When the Ru adatom on pseudomorphic 2 ML Cu/Mo(110) is calculated with RPBE (remark: the same calculation in r2SCAN+rVV10 missed its lab check on metal adatoms; the adatom is metastable, as it's lower once it enters or rearranges the surface; the adatom is partly embedded, or the surface buckles under it; probably depends on the cell's size; functionals disagree on its spin; the added element's arrangement is assumed), the atomic adsorption energy with respect to the isolated atom (negative means binding) is -3.689 eV.

We ran r²SCAN-D4/SMD//B3LYP-D4 with no outer waters on the aqueous equilibrium [Ce(H2PO4)2(H2O)6]⁺ + H2PO4⁻ ⇌ [Ce(H2PO4)3(H2O)6] (ligand, in any protonation state: phosphate) (remark: the same calculation in ωB97M-V/SMD missed its lab check; the method's mean absolute error on like measurements is 10.1 log units; Ce's f orbital was held fixed, which can move it by several kJ/mol) and found that its lg K for complex formation at 25 °C is 4.9.

When diffusion of the F interstitial or interstitialcy along the (10-12) twin boundary in WC-type TaN is calculated with DFT-r2SCAN (remark: not checked against measurements), the barrier height for diffusive migration along [1-210] is 1.80 eV.

We ran DFT-HSE06 on a V_O–H complex near the a-Al2O3/β-Ga2O3(-201) interface (5.0 Å into the a-Al2O3 from interface 1) (remark: one site in one model; a lower structure may be missing; the passivant doesn't stay bonded at the defect; not checked against measurements) and found that its binding energy (positive if bound) relative to interstitial H 5.3 Å into the amorphous Al2O3 (Fermi level at the VBM of β-Ga2O3) is -1.23 eV and its binding energy (positive if bound) relative to interstitial H 5.3 Å into the amorphous Al2O3 (Fermi level at mid-gap of β-Ga2O3) is -1.23 eV.

When a surface C atom (bonded to 3 H, and to C of the adsorbate; 1.3 Å below the adsorbate-free surface's top heavy atom) beside reacted trifluoroacetylacetone (enol) (turned into C6H8F3O2 (with CH3 from the slab, on Si)) on α-cristobalite SiO2(101) with 2.4 OSiMe3 and 2.4 OH per nm² (coverage 0.61 per nm²) is calculated with PBEsol ΔSCF on r²SCAN+rVV10 geometries (remark: its lab check passed, but had no case like this; one of several forms of this termination; other products may be lower), the EB(C 1s) (adsorbate-free surface E_vac = 0, calibrated to one experimental line) is 289.31 eV.

When gallium on the silicon site near the interface of Si3N4 on polar-face GaN (5.0 Å into the amorphous Si3N4 from interface 2, the N face, (000-1), of GaN against Si3N4, at a site bonded to 4 N) is calculated with DFT-HSE06 (remark: one site in one model; involves a charge at which the stack's own anions bond to each other; this method missed its lab check), the ε(+1/0) − E_VBM, GaN is 1.97 eV, the EC − Et (+1/0, GaN) is 1.24 eV, the +1/0 CTL referenced to the VBM of amorphous Si3N4 is 1.54 eV and the separation between the amorphous Si3N4 conduction-band edge and the +1/0 trap level, EC − Et is 2.90 eV.

We ran DFT-r2SCAN on the C interstitial in InAlP2 (indium aluminum phosphide) [No. 115] and found that its QTAIM charge of the C atom with the defect in the +2 charge state is -2.00 e, its QTAIM charge of the C atom with the defect in the +1 charge state is -2.04 e and its QTAIM charge of the C atom with the defect in the -1 charge state is -2.08 e.

We ran r²SCAN on r²SCAN+rVV10 geometries on a surface Mg atom (bonded to H and 5 O; level with the adsorbate-free surface's top heavy atom; one of 2 alike) beside intact adsorbed SiH3(NMe2) on clean MgO(100) surface (surface concentration Γ = 0.71 nm⁻²) and found that its Mg Bader charge (ground state) is 1.67 e and its Mg Bader charge (core-hole state, incl. hole charge) is 2.25 e.

When the gas-phase oxidative addition Ir(hfac)(CO)2 + H2O → IrH(hfac)(OH)(CO)2 (hfac: hexafluoroacetylacetonate) is calculated with ωB97X-D3(BJ), the q_Hirshfeld(Ir) in the product is 0.29 e.

When cobalt (Co) [No. 194] (shear plane (10-10), shear direction [0001], remaining stresses zero) is calculated with DFT-PBEsol, the ε⊥ (normal to the slip plane) at shear strain γ = 10.9% is -1.2 %, the ε⊥ (normal to the slip plane) at shear strain γ = 11.4% is -1.4 %, the ε⊥ (normal to the slip plane) at shear strain γ = 12.2% is -1.9 % and the ε⊥ (normal to the slip plane) at shear strain γ = 14% is -2.9 %.

When a bilayer of GaSe-type Ga2SeTe (Te-Ga-Ga-Se from the bottom) on ZrSe2 in AbC CaaC stacking (sites lettered from the bottom, anions in capitals, strained to a common lattice) is calculated with optB86b-vdW (remark: not checked against measurements; rough, as the gap is nearly or fully closed; sensitive to the choice of valence shells), the energy relative to AbC AbbA stacking is 87.33 meV per unit cell and the vertical distance between the nearest atomic planes of adjacent layers is 3.825 Å.

We ran RPBE//r²SCAN+rVV10 on the reaction O-H* + SiH3(NiPr2) → O-SiH3* + HNiPr2 (first ligand exchange) on hydroxylated hexagonal La2O3(0001) at a coverage of 10.0 OH per nm² (surface supercell of 1.20 nm²) (remark: r2SCAN+rVV10 missed its lab check on barriers; a higher saddle may lie on the way) and found that its activation energy from the adsorbed state is 0.63 eV, its apparent barrier referenced to separated reactants is 0.93 eV, its Ea,rev (from adsorbed products) is 1.33 eV and its overall energy barrier including desorption (largest rise from any state to a later one) is 0.93 eV.

We ran HSE06 on r²SCAN geometries on an O atom (bonded to 1 In, 1 Ga and 1 Zn at 1.86 to 2.04 Å) in amorphous In-Ga-Zn oxide (In:Ga:Zn = 3:2:1) (defect-free, quenched sample 5) (remark: such values missed their lab check; a learned potential made the glass) and found that its ¹⁷O NMR quadrupolar coupling parameter C_Q is 4.12 MHz.

When the reaction YI* + F* + SiI4(g) → YI2* + SiFI3(g) at a top Y atom (originally bonded to 3 O and 3 F) on fluorinated bixbyite Y2O3(111), with 3.1 F per nm² (1.94 nm² cell) is calculated with r²SCAN+rVV10 (remark: not checked against measurements; a state may be metastable), the ΔE_rxn for the ligand-uptake step is -0.29 eV.

When the Ag interstitial in quartz-type germanium dioxide is calculated with DFT-HSE06 (remark: a lower state may be missing; this method missed its lab check), the highest stable charge state is 2 e and the minimum stable charge q_min is 0.00 e.

When the ligand transfer F* + SiHCl(CH3)2 → H* + SiFCl(CH3)2, which hands H to a top Ga atom (originally bonded to 5 F) on fivefold site on the (01-12) surface of GaF3 (cell area 2.01 nm²) is calculated with RPBE//r²SCAN+rVV10 (remark: r2SCAN+rVV10 missed its lab check on barriers; a lower path may exist; a more strongly bound state lies off this path), the overall barrier including desorption (largest rise from any state to a later one) is 1.42 eV.

When the H interstitial paired with the H interstitial in gallium phosphide (GaP) (charge 0, atom: Ga with 4 P at 2.35 to 2.40 Å, 2.2 Å from the defect) is calculated with HSE06 ΔSCF on r²SCAN geometries (remark: such values missed their lab check, which had only other elements; one k-point can split like atoms by about 0.3 eV), the Ga 2p core-level binding energy shift from the defect-free crystal is 0.02 eV.

When an ordered monolayer of the thiol C6H6S (R-SH → RS* + ½ H2, R = phenyl) on bare CoSi2(111), ending in a Si-Co-Si trilayer (3.28 molecules per nm², 2 per cell) is calculated with r²SCAN+rVV10 on rev-vdW-DF2 geometries (remark: not checked against measurements), the average reaction energy per adsorbate (uncoated surface and gas as reference, negative = favourable) is -1.75 eV and the bare-substrate work function is 5.34 eV.

When a 5-layer MoSe2 film with layer sequence AbA BcB AbA BcB CaC (anion sites in capitals, lettered from the bottom) (stacking sequence read from the bottom up, capital letters denote anions) is calculated with HSE06 on r²SCAN+rVV10 geometries (remark: not checked against measurements), the Ev(Γ) vs. top-surface vacuum level is -5.486 eV, the fraction of the VBM probability density in layer 1 from the bottom is 4 %, the fraction of the VBM probability density in layer 2 from the bottom is 21 %, the fraction of the VBM probability density in layer 3 from the bottom is 33 %, the fraction of the VBM probability density in layer 4 from the bottom is 32 % and the fraction of the VBM probability density in layer 5 from the bottom is 10 %.

When the reaction Si-CH3 + HBr → Si-Br + CH4 of one molecule with one Si-CH3 bond in organosilica glass (SiCOH) with Si:CH3 = 3:1 (model composition Si30C10O55H30) (activated complex formed at one 1.83 Å bond taken as typical, where the attacked silicon bonds to 3 O and 1 C and the departing carbon to 3 H and 1 Si, making angles of 110°, 111° and 111° with the bond) is calculated with r²SCAN+rVV10 (remark: the glass is a bond-switching model), the partial charge of the attacked silicon from Bader analysis is 3.16 e, the net atomic charge of the leaving C from Bader analysis is -0.50 e, the net atomic charge of the molecule's Br from Bader analysis is -0.60 e and the Bader effective charge of the H atom that undergoes transfer is 0.08 e.

When the gas-phase protolysis Sn(CH3)3F + HF → Sn(CH3)2F2 + CH4 is calculated with transition-state theory with Eckart tunneling on r²SCAN-D4//ωB97X-D3(BJ) (remark: the same calculation in ωB97M-V missed its lab check on rates), the log10 of the high-pressure-limit rate constant (cm³ molecule⁻¹ s⁻¹) at 100 °C is -20.0, the log10 of the high-pressure-limit rate constant (cm³ molecule⁻¹ s⁻¹) at 200 °C is -18.6, the log10 of the high-pressure-limit rate constant (cm³ molecule⁻¹ s⁻¹) at 300 °C is -17.6 and the log10 of the high-pressure-limit rate constant (cm³ molecule⁻¹ s⁻¹) at 400 °C is -16.9.

When an O atom (bonded to 2 In and 2 Zn; 2.70 Å from the defect) at an O vacancy holding one H (charge -1; as H on metal; the missing O was bonded to 1 In and 3 Zn; nearest metals Zn at 1.3 Å, In at 2.0 Å, Zn at 2.1 Å, Zn at 2.3 Å and Zn at 3.1 Å) in a-In-Zn-O (cation ratio In:Zn = 1:3) is calculated with LAK on r²SCAN geometries (remark: such values missed their lab check; a learned potential made the glass; it may ionize in a larger cell; metals trap two of the electrons, and in HSE06 such forms are almost never as stable as charge +1; the sign means little, as η is near 1), the ¹⁷O NMR quadrupolar coupling parameter C_Q is -2.50 MHz.

We ran r²SCAN on HSE06 geometries on Cr on Zn's site in wurtzite ZnO [P63mc] (charge +1, spin 3/2, about Cs symmetry, nucleus: Cr with 4 O at 1.88 to 1.92 Å, part of the defect and with the most spin) and found that its Voronoi spin population of the atom is 2.728 electrons.

When the gas-phase formation of Si(CH2CH3)4 and Zn(C2H5)(CH3) from Si(CH2CH3)3(CH3) and Zn(C2H5)2 via ligand exchange is calculated with PBE0-D3(BJ)//ωB97X-D3(BJ) (remark: not checked against measurements), the enthalpy of reaction at 298 K is -10.0 kJ/mol.

We ran optB86b-vdW on r²SCAN geometries on an Y-for-Al substitution in rhodium aluminide (RhAl) [No. 221] (remark: not checked against measurements) and found that its defect formation energy of dissolved Y, chemical potentials fixed by bulk Y and bulk Al is 1.35 eV.

When a vacant Ge site paired with the H interstitial in zinc blende SiGe (chemically ordered alloy, total spin moment of 1 μ_B in the 0 charge state and 0 μ_B in the -1 charge state) is calculated with HISS (remark: the same atoms are lower as another defect; the spin is unsure; such values missed their lab check), the lattice relaxation energy in charge state 0, starting from the relaxed structure of charge state -1 is 0.43 eV, the Huang–Rhys S of the final charge state 0 after a vertical transition at the geometry of charge state -1 is 28, the ħΩ (charge 0, 0/-1 configuration coordinate) is 15 meV, the lattice relaxation energy in charge state -1, starting from the relaxed structure of charge state 0 is 0.34 eV, the Huang–Rhys S of the final charge state -1 after a vertical transition at the geometry of charge state 0 is 25 and the ħΩ (charge -1, 0/-1 configuration coordinate) is 14 meV.

We ran LAK on r²SCAN geometries on an O atom (bonded to 2 In and 1 Zn; 3.61 Å from the defect) at an O vacancy (charge +2; the missing O was bonded to 2 Ga and 1 Zn; nearest metals Zn at 2.1 Å, Ga at 2.4 Å, Zn at 2.9 Å, Ga at 2.9 Å and In at 3.1 Å) in amorphous InGaZnO4 (remark: such values missed their lab check; a learned potential made the glass) and found that its ¹⁷O NMR quadrupolar coupling parameter C_Q is 3.57 MHz.

We ran DFT-r2SCAN on an O atom (bonded to 1 Ga and 2 Zn at 1.84 to 1.86 Å) in amorphous Ga-Zn oxide (Ga:Zn = 1:2) (defect-free, quenched sample 6) (remark: such values missed their lab check; a learned potential made the glass) and found that its ¹⁷O NMR quadrupolar coupling parameter C_Q is 3.38 MHz and its electric-field-gradient (EFG) asymmetry η is 0.78.

We ran DFT-r2SCAN on the H interstitial in nickel disilicide (NiSi2) [No. 225] (other low-energy H position, CN = 1 (Ni), 1.57 Å to the nearest regular Ni lattice site) and found that its H vibrational energy ħω (lowest of three modes, frozen host lattice) is 40 meV, its H LVM energy (middle of 3 modes, fixed host) is 40 meV and its ħω_max of the three H modes (fixed host) is 232 meV.

We ran all-electron r²SCAN ΔSCF on r²SCAN+rVV10 geometries on a Cl atom (bonded to Ge; one of 4 alike) of gaseous germanium tetrachloride (GeCl4) (isolated gas-phase molecule) and found that its ΔBE(Cl 2p3/2) vs. Cl bonded to H in HCl(g) is -0.83 eV.

When an O atom (bonded to 4 In; to 3 In without the defect; 2.48 Å from the defect) at interstitial H (charge -1; as H on metal; nearest metals In at 1.8 Å, In at 2.0 Å, In at 2.9 Å, In at 3.1 Å and In at 3.1 Å) in amorphous-phase In2O3 is calculated with HSE06 on r²SCAN geometries (remark: such values missed their lab check; a learned potential made the glass; usually not the lowest form at this charge; includes a lasting rearrangement of the glass), the ¹⁷O NMR quadrupolar coupling parameter C_Q is -2.01 MHz.

When the fifth transition state in the aqueous cleavage of the Si-N bond of SiF3-N(SiH3)2 (a cluster model of silicon nitride) by acetic acid (3 further explicit waters, etchant at 1 mol/L, associative path; at this point: Si-N breaks and H transfer) is calculated with B3LYP-D4/C-PCM, the Si(central)–N(leaving) bond length is 3.121 Å and the imaginary frequency magnitude is 63 cm⁻¹.